| Formula | Symmetry | System | Theory | Remark | Result |
|---|---|---|---|---|---|
| Pa2ZrSe6 | C2/m | - | r²SCAN+rVV10 | - | mean Bader basin volume (Pa) 21.2 Å³; mean Bader basin volume (Zr) 13.9 Å³; mean Bader basin volume (Se) 35.3 Å³ |
| Zr2ON2 | P1 | C on O's site, site 1a at 0.29 0.3 0.82, in the growth that favours it most | r²SCAN with HSE06 band edges | further charges may be stable | formation energy with Fermi level in mid gap 3.36 eV |
| PaMnH5 | Immm, #71 | - | HSE06 | - | sizes of the largest moments within atomic spheres (Pa) 0.78 μB |
| Sr4Bi2O9 | P21/c | W on Bi's site, site 4e at 0.33 0.51 0.84, in equilibrium with the phases into which the crystal would decompose | r²SCAN with HSE06 band edges | - | formation energy with Fermi level at valence band top (charge +1) -1.65 eV |